First-principles data

| Formula | Symmetry | Method | Lattice parameter a [angstrom] | Density ρ [g/cm3] | Mean nearest-neighbor separation [angstrom] | Shortest Co–X distance (X in the first shell) [angstrom] | Longest Co–X distance (X = first-shell neighbor) [angstrom] |
|---|---|---|---|---|---|---|---|
| cubic Co4PtTi | #216 | DFT (PBEsol) | 6.581 | 11.15 | 2.454 | 2.317 | 2.337 |